Calculated properties

## MoCo3Si3Ge (space group P1)
PBEsol results
volume: 12.0 Å³/atom